DFT results

Formula  System  Functional  Remark  Metastable (+1/0) thermodynamic transition level above the valence band edge [eV]
monoclinic HfO2  nitrogen–yttrium complex (N_O–Y_Hf)  r²SCAN  the host may rearrange around N_O–Y_Hf(+1)  1.31